MACE-MPA-0 (machine-learned potential) predicts that monoclinic Pd2CoNiSn2Si2 in Pm has a bulk modulus of 104 GPa.
GGA-PBE gives MgZnSSe in R3m a bulk modulus of 56 GPa.